r2SCAN+rVV10 predicts that a shorted parallel-plate capacitor made of (0001)-oriented WZ Al₀.₆₇Sc₀.₃₃N and (111)-oriented, titanium-terminated TiN electrodes (8 cation planes thick, ordered alloy with zigzag chains of the rarer cation, rock-salt TiN strained to fit the film, abrupt single-domain model, with 1/3 H added for each outermost cation at its top interface, polarized toward the top interface, at the interface that the polarization points away from) (remark: not checked against measurements; the electrode is strained by up to 5.6%) has an areal density of contacts from the film's N to the electrode's Ti of 25.3 per nm², a shortest length of contacts from the film's N to the electrode's Ti of 2.22 Å, a mean length of contacts from the film's N to the electrode's Ti of 2.31 Å, an areal density of contacts from the film's Al to the electrode's Ti of 14.5 per nm², a shortest length of contacts from the film's Al to the electrode's Ti of 2.63 Å and a mean length of contacts from the film's Al to the electrode's Ti of 2.87 Å.